Calculated properties

We ran DFT (r2SCAN) on the point defect $\mathrm{Ti_{Al}}$ in monoclinic Al$_{3}$YN$_{4}$ in Cm (an ordered alloy, on the 2a site with 4 N neighbours at a mean 1.95 Å) and found that its Ti–N nearest-neighbour bond length for charge +1 is 1.86 angstrom and its Ti displacement from the ideal lattice site, charge state +1 is 0.10 angstrom.